Calculated properties

uncovered (110) surface of TiO$_2$ with the rutile structure, ordered monolayer of the alcohol C4H10O (R-OH → RO* + H*, R = butyl, H* on a surface anion), coverage 5.23 molecules nm⁻², 2 per surface cell by rev-vdW-DF2 (remark: this kind of calculation missed its lab check; sensitive to the slab's thickness; such tilts were far too large; not every molecule is bonded to the surface; protons moved, so the layer isn't quite the equation's product) => mean tilt of the tails from the surface normal 12 degrees